DFT results

With DFT-PBEsol, we obtain for pseudomorphic V on bare TiN(111), ending in Ti (remark: the same calculation in r2SCAN+rVV10 missed its lab check on wetting; the slab's magnetism may be an artefact; a layer relaxed to another structure in this method) a ΔE per atom for adding monolayer 2 from unstrained bulk metal of -0.15 eV and a ΔE per atom for adding monolayer 3 from unstrained bulk metal of 0.47 eV.